LAK on r2SCAN geometries gives an O atom (bonded to 1 In, 1 Ga and 2 Zn; 3.61 Å from the defect) at interstitial H (charge +1; as a hydroxyl; nearest metals Ga at 2.5 Å, Zn at 2.7 Å, In at 2.9 Å, Ga at 3.0 Å and In at 3.0 Å) in InGaZnO₄ (amorphous, low density, 5.24 g/cm³) (remark: such values missed their lab check; a learned potential made the glass) a nuclear quadrupole coupling constant C_Q of ¹⁷O of -3.35 MHz.